Simulation summary

r²SCAN+rVV10 run on C10H14GeN6O4 (space group C2/c, No. 15) finished: electron effective mass for density of states calculations = 5.7 m_0, CB effective density of states at 300 K = 3.4e+20 cm⁻³, E_CB2 − E_CB1 = 0.07 eV, effective mass (holes) = 7.2 m_0, hole density-of-states effective mass = 9.5 m_0, 300 K effective density of valence-band states N_V = 7.3e+20 cm⁻³